| Crystal | Space group | Case | Method | CO adsorption energy (HSE06+D4) [eV] |
|---|---|---|---|---|
| sphalerite (zinc sulfide) | - | (1 1 0) slab | the study of adsorption in HSE06+D4 (starting from r2SCAN's structures) | -0.41 |
| alpha-zirconium | - | (0001) slab | the study of adsorption in HSE06+D4 (starting from r2SCAN's structures) | -3.824 |
| Ti2TcRh | Fm-3m, cubic | (1 1 0) slab | the study of adsorption in HSE06+D4 (starting from r2SCAN's structures) | -2.57 |
| Sn3Se4 | R-3m, rhombohedral | (0001) slab | the study of adsorption in HSE06+D4 (starting from r2SCAN+rVV10's structures) | -0.11 |
| Ba2Ag2HfSe5 | C2/m, monoclinic | (1 0 0) slab, slab: large | the study of adsorption in HSE06+D4 (starting from r2SCAN+rVV10's structures) | -0.29 |
| Ge5TeSe4 | Cm | (010) surface | the study of adsorption in HSE06+D4 (starting from r2SCAN+rVV10's structures) | -0.24 |
| Cs3Mo2Cl9 | P6_3/mmc, hexagonal | (10-10) slab | the study of adsorption in HSE06+D4 (starting from r2SCAN's structures) | -0.18 |
| AlGeTe | R-3m, rhombohedral | (0001) slab | the study of adsorption in HSE06+D4 (starting from r2SCAN+rVV10's structures) | -0.10 |
| MgZn3Se4 | P-43m | (100) surface | the study of adsorption in HSE06+D4 (starting from r2SCAN's structures) | -0.25 |
| BiSb3Se6 | P21/m | (20-1) surface, slab: large | the study of adsorption in HSE06+D4 (starting from r2SCAN+rVV10's structures) | -0.02 |
| sarabauite CaSb10O10S6 | - | (0 0 1) slab | the study of adsorption in HSE06+D4 (starting from r2SCAN's structures) | -0.37 |
| claudetite II (arsenic trioxide) | - | (0 1 0) slab | the study of adsorption in HSE06+D4 (starting from r2SCAN+U's structures) | -0.13 |
| K4GeSe4 | P2_1, monoclinic | (1 0 0) slab, slab: large | the study of adsorption in HSE06+D4 (starting from r2SCAN+rVV10's structures) | -0.28 |
| Rb2TcBr4Cl2 | I4/mmm | (101) surface | the study of adsorption in HSE06+D4 (starting from r2SCAN+rVV10's structures) | -0.20 |
| BaSrPrNbO6 | P-1, triclinic | (1 -1 2) slab | the study of adsorption in HSE06+D4 (starting from r2SCAN's structures) | -1.46 |
| wurtzite cadmium telluride | P6_3mc, hexagonal | (11-20) slab | the study of adsorption in HSE06+D4 (starting from r2SCAN+rVV10's structures) | -0.27 |